a-InGaZnO4 (cooling rate 3 K/ps), O atom (bonded to 2 In and 1 Ga; 3.25 Å from the defect) at an O vacancy holding one H (charge +1; as H on metal; the missing O was bonded to 2 In and 1 Zn; nearest metals Zn at 1.8 Å, In at 2.1 Å, In at 2.1 Å, Ga at 3.3 Å and Zn at 3.5 Å) by DFT (r2SCAN) (remark: such values missed their lab check; a learned potential made the glass) => ¹⁷O quadrupolar coupling constant C_Q 5.62 MHz, asymmetry parameter η of the electric field gradient tensor 0.31